Computed values

Ba3Sb2P in P-62m, #189, tin replacing antimony (SnSb), 25% Sn doping
functional: LC-ωPBE
remark: doubtful: the run may have ended in a false, metastable or unconverged electronic or spin state
computed widest DOS gap near the Fermi level EF: 0.841 eV
computed E_LUMO − E_HOMO: 0.000 eV

W3TaS7Te in P3m1, #156
functional: r2SCAN+D3(BJ)
density of states N(E) averaged over approximately EF ± 0.4 eV: 0.201 states/eV per atom

Y3NiGa3Sn2 in P-62m, (10-10) surface, 6.2 Å film
functional: HSE03
density of states N(E) averaged over approximately EF ± 0.2 eV: 0.460 states/eV per atom

Ni3Ru5 in P3m1, #156, copper replacing ruthenium (CuRu) (site 2 of 5), 5% Cu doping
functional: AM05
remark: doubtful
total magnetization of the cell: 0.790 μB

LiN3 in R-3m, #166, carbon replacing nitrogen (CN) (1-fold site), site fraction 1/24
functional: HSE06
computed widest DOS gap near the Fermi level EF: 3.175 eV
computed E_LUMO − E_HOMO: 0.000 eV
total magnetization of the cell: 1 μB
maximum atom-resolved spin moment: 0.428 μB

AlPd2Y2 in P4/mbm, #127, (101) slab, film 11.7 angstroms in thickness
functional: HSE06
work function φ: 3.13 eV

Nb2PdSe3S3 in Cm, #8
functional: r2SCAN+D3(BJ)
computed band gap: 0.00 eV

ZnRhY, (10-10) film, around 12 Å in thickness, indices relative to the ordered structure's axes, outermost Rh exchanged for Co
functional: HSE06
density of states N(E) averaged over approximately EF ± 0.2 eV: 0.314 states/eV per atom

AuRuTa in I4mm, #107
functional: MACE-MPA-0 (machine-learned potential)
V/N: 16.5 Å³/atom

Zr6IrSb2 in P31m, neutral Zr interstitial, 27-atom cell
functional: r2SCAN+SOC
density of states N(E) averaged over approximately EF ± 0.4 eV: 0.690 states/eV per atom

Ga6Se5S in P3m1, #156, mercury replacing gallium (HgGa) (site 4 of 6), site fraction 1/24
functional: PBE0
computed widest DOS gap near the Fermi level EF: 1.589 eV
computed E_LUMO − E_HOMO: 0.409 eV
total magnetization of the cell: 1 μB
maximum atom-resolved spin moment: 0.081 μB

Ga2CoMg in P21/c, #14, (010) slab, film 3.6 angstroms in thickness
functional: r²SCAN
work function φ: 4.33 eV